Simulation summary

r2SCAN + Boltzmann transport with a constant mean free path gives hexagonal BaAu₂ (No. 191) (r2SCAN structure) (remark: this method missed its lab check) a weak-field ordinary Hall coefficient at 295 K with the magnetic field along the a axis of -8.90 ×10⁻¹⁰ m³/C, a 295 K low-field ordinary Hall coefficient (B along c, electrons negative, holes positive) of -4.61 ×10⁻¹⁰ m³/C and a directionally averaged low-field Hall coefficient R0 at T = 295 K of -7.47 ×10⁻¹⁰ m³/C.
r2SCAN + Boltzmann transport with a constant mean free path gives monoclinic NbRh (No. 10) (r2SCAN structure, axes b < a < c) (remark: this method missed its lab check; the lattice has imaginary phonons at 295 K in one or more functionals) a directionally averaged low-field Hall coefficient R0 at T = 295 K of 0.567 ×10⁻¹⁰ m³/C.
LAK + Boltzmann transport with a constant relaxation time gives Mn5Si3-type pentatitanium trisilicide (r2SCAN structure) (remark: the same calculation in r2SCAN missed its lab check on Hall coefficients for a constant mean free path) a weak-field ordinary Hall coefficient at 295 K with the magnetic field along the a axis of 0.341 ×10⁻¹⁰ m³/C, a 295 K low-field ordinary Hall coefficient (B along c, electrons negative, holes positive) of 6.34 ×10⁻¹⁰ m³/C and a directionally averaged low-field Hall coefficient R0 at T = 295 K of 2.34 ×10⁻¹⁰ m³/C.
r2SCAN+SOC + Boltzmann transport with a constant mean free path predicts that Y3Zn11 (Immm) (r2SCAN structure, axes a < b < c) (remark: the same calculation in r2SCAN missed its lab check; a component's sign depends on the scattering that is assumed) has a weak-field ordinary Hall coefficient at 295 K with the magnetic field along the a axis of 4.11 ×10⁻¹⁰ m³/C, a weak-field ordinary Hall coefficient at 295 K with the magnetic field along the b axis of 0.129 ×10⁻¹⁰ m³/C, a 295 K low-field ordinary Hall coefficient (B along c, electrons negative, holes positive) of 0.761 ×10⁻¹⁰ m³/C and a directionally averaged low-field Hall coefficient R0 at T = 295 K of 1.67 ×10⁻¹⁰ m³/C.
LAK + Boltzmann transport with a constant mean free path predicts that cubic PdAsS (No. 198) (r2SCAN structure) (remark: the same calculation in r2SCAN missed its lab check; the mean Hall coefficient's sign depends on the scattering that is assumed) has a low-field Hall coefficient R0 at T = 295 K of 6.28 ×10⁻¹⁰ m³/C.
HSE06 + Boltzmann transport with a constant relaxation time predicts that La3Ge3Cl2 (C2/m) (r2SCAN structure, axes b < c < a) (remark: the same calculation in r2SCAN missed its lab check on Hall coefficients for a constant mean free path; without dispersion, so weakly bound layers or chains may lie too far apart; the mean Hall coefficient's sign depends on the scattering that is assumed; so anisotropic that a polycrystal's value can lie far from the mean) has a directionally averaged low-field Hall coefficient R0 at T = 295 K of -1.73 ×10⁻¹⁰ m³/C.
r2SCAN + Boltzmann transport with a constant relaxation time predicts that SrZnSb2 (Pnma) (r2SCAN structure, axes b < c < a) (remark: this method missed its lab check on Hall coefficients for a constant mean free path; without dispersion, so weakly bound layers or chains may lie too far apart; its Fermi surface is small, so slight doping could change this greatly) has a weak-field ordinary Hall coefficient at 295 K with the magnetic field along the a axis of 1020 ×10⁻¹⁰ m³/C, a weak-field ordinary Hall coefficient at 295 K with the magnetic field along the b axis of 261 ×10⁻¹⁰ m³/C, a 295 K low-field ordinary Hall coefficient (B along c, electrons negative, holes positive) of 175 ×10⁻¹⁰ m³/C and a directionally averaged low-field Hall coefficient R0 at T = 295 K of 486 ×10⁻¹⁰ m³/C.
LAK + Boltzmann transport with a constant relaxation time gives cubic antiperovskite Ca₃AuN (r2SCAN structure) (remark: the same calculation in r2SCAN missed its lab check on Hall coefficients for a constant mean free path; the mean Hall coefficient's sign depends on the scattering that is assumed) a low-field Hall coefficient R0 at T = 295 K of 0.502 ×10⁻¹⁰ m³/C.